Computed values

orthorhombic BiSc3O4Se2 [Amm2, orthorhombic] by DFT-r2SCAN (remark: doubtful: it includes the strain energy of another functional's geometry) -> formation energy referenced to the I4/mmm phases of Bi2O2Se and Sc2O2Se 34.44 meV per atom
orthorhombic BiScO2Se [Cmcm, orthorhombic] by PBEsol0 (remark: doubtful: it includes the strain energy of another functional's geometry) -> formation energy referenced to the I4/mmm phases of Bi2O2Se and Sc2O2Se 45.06 meV per atom